low-density amorphous structure of InGaZnO4 at 5.24 grams per cubic centimetre, O atom (neighbours Ga at 1.82 Å (which has 3 O), Zn at 1.86 Å (3 O), In at 2.24 Å (5 O); 2.65 Å from the defect) at an O vacancy holding one H (charge +1; as H on metal; the missing O was bonded to 2 Ga and 2 Zn; nearest metals Ga at 1.8 Å, Ga at 1.9 Å, Zn at 2.6 Å, Zn at 3.3 Å and Zn at 3.6 Å)
functional: LAK on r2SCAN geometries
remark: such values missed their lab check; a learned potential made the glass
¹⁷O quadrupole coupling C_Q (eQV_zz/h): 5.33 MHz
quadrupolar asymmetry: 0.67